Compound, Space group, Functional, Volume [Å³ per atom]
Cl6Pb2RbTl, R3, hybrid DFT (HSE06), 35.0